First-principles data

RPBE gives Ta at the Σ3 (111)[1-10] symmetric tilt grain boundary in bcc W (one solute atom per 0.70 nm²) (remark: the same calculation in r2SCAN missed its lab check) a solute binding energy at the most stable site relative to a substitutional site in bulk W, negative if bound of -0.19 eV.